Calculated properties

A neutral Sn interstitial in L12 LaSn3 (tin-rich, 32 atoms/cell) was studied in PET-OMAD-S (machine-learned potential), where its energy of formation equals 1.68 eV.
A neutral Cu antisite on the Ir site in Cu4IrNb (space group F-43m) (24-atom host supercell, chemical potentials taken from the elemental phases) was studied in SCAN+rVV10 (remark: doubtful: it includes the strain energy of another functional's geometry), where its energy of formation equals 1.57 eV.